Computed values

Sr₂TiSnO₆ [P4/mmm]
functional: MACE-MPA-0 (machine-learned potential)
mean atomic volume: 13.0 Å3/atom

TiSnSi₈C₁₀ [R3m]
functional: r2SCAN+rVV10+SOC
mean atomic volume: 11.1 Å3/atom